Computed values

[r²SCAN] C15 LaPt₂: electronic DOS in a window of about ±0.2 eV centered on the Fermi energy = 0.353 states/eV per atom